Simulation summary

Compound; Symmetry; Functional; Remark; Enthalpy of formation [eV atom⁻¹]
NiFe; Pm-3m; r2SCAN+rVV10; doubtful: it includes the strain energy of another functional's geometry; 0.04